We ran an optimally tuned hybrid (PBE-based) on ZnCd2Ge3O9 (No. 147) and found that its tuned percentage of short-range HF exchange is 25.7 % and its spread of the Wannier function used for tuning is 1.00 Å².